Calculated properties

crystal & symmetry & functional & incompressibility [GPa] \\
\hline
tetragonal TiVB2 & P4/mmm & MACE-MPA-0 (machine-learned potential) & 238 \\